First-principles data

Crystal; System; Functional; Remark; Surface stress f along the 5.20 Å cell axis (f > 0 for tension) [N/m]; τ_⊥ (surface stress normal to the 5.20 Å cell edge, tension positive) [N/m]; Absolute shear surface stress along the 5.20 Å lattice vector [N/m]
isolated slab with 8 metal-atom layers built from bulk P42/nmc ZrO2 in the (100) orientation; 3.6 × 3.6 × 5.2 Å cell setting, surface peroxide formed by adding 3 O per face per 37 Å² cell; r2SCAN+rVV10; "not checked against measurements; it may have no barrier to the lower form; only metastable"; 0.88; 0.62; 0.50